First-principles data

[DD-PBE0 on HSE06 geometries] monoclinic ZrO2 (space group P21/c), Mn on Zr's site, charge -2, spin 5/2, about C1 symmetry: net spin on all the Mn atoms = 4.65 electrons, net spin on all the O atoms = 0.30 electrons, net spin on all the Zr atoms = 0.05 electrons